| formula | space group | case | theory | thermopower at 300 K for electron doping of 10²⁰ cm⁻³ in the DOS scattering model [uV/K] | thermoelectric power for 10²⁰ holes/cm³ at 300 K in the DOS scattering model [uV/K] |
|---|---|---|---|---|---|
| cementite-type Pd₃Si | - | temperature: 300, doping: 20 | scattering in proportion to the density of states in r2SCAN with spin-orbit coupling | -1 | -1 |
| RhAs₂ | P2₁/c, no. 14 | temperature: 300, doping: 20 | scattering in proportion to the density of states in r2SCAN with spin-orbit coupling | -28 | 70 |